Simulation summary

1. AgCaPt [Cmcm, orthorhombic]: r²SCAN hyperbolic window width 0.00 eV, mean imaginary part of the interband dielectric function from 800 to 2500 nm 17
2. GaPdTa [I4mm, tetragonal]: r²SCAN hyperbolic window width 0.00 eV, mean imaginary part of the interband dielectric function from 800 to 2500 nm 27
3. Bi25O38 [P1]: r²SCAN saturation magnetic polarisation Js 0.011 T
4. BaP5 [P21/m, monoclinic]: r2SCAN+rVV10 mean imaginary part of the interband dielectric function from 800 to 2500 nm 3.1
5. Br4Cl3Fr8 [C2/m, monoclinic]: r2SCAN+rVV10 mean atomic volume 50.8 Å^3/atom
6. PdAu5Ga4 [C2/m]: r²SCAN real part ε1 of the complex permittivity for 633 nm light -13, ε2 at 633 nm 15
7. Co6Ge6Mg [P6/mmm, hexagonal]: r²SCAN reflectivity for light of wavelength 450 nm 40 %, reflectivity for light of wavelength 550 nm 46 %, reflectivity for light of wavelength 633 nm 45 %, reflectivity for light of wavelength 650 nm 47 %
8. C16H16O4S [P-1, triclinic]: r2SCAN+rVV10 EFG tensor eigenvalue Vzz for S 17.5 ×10²¹ V/m², S-site field-gradient asymmetry parameter 0.72, magnitude of CQ(S) 29.4 MHz, max. NQR freq. (S) 15.9 MHz